Computed values

Task: estimate the band alignment (HSE06, as a correction to r2SCAN+rVV10) result for the Zn2Si2AsP3(11-1) surface [C2] (remark: about 0.5 eV more on a face of like energy).
Answer: conduction-band discontinuity with respect to CdTe (HSE06 hybrid functional, lowest-energy surface) 0.29 eV